Formula	Case	Method	Remark	Arrhenius activation energy of the reaction from the adsorbed state (250 °C) [eV]	Log10 of the rate constant of the reaction from the adsorbed state in s⁻¹ (250 °C)	Log10 of the reaction probability per collision (250 °C)
amorphous HfO2 with 6.7 OH/nm²	reaction O-H* + HfCl4 → O-HfCl3* + HCl at a full inhibitor layer of butylphosphonic acid (bound by BuPO3H2 + OH* → PC4H10O3* + H2O; 3.3 per nm²), less one molecule per cell,, 1.19 nm² supercell, gas pressure 10 Pa	transition-state theory on optB88-vdW//r2SCAN+rVV10	not checked against measurements; an unconfirmed saddle; one patch of a glass that a learned potential made; with estimated vibrations	0.29	10.3	0.0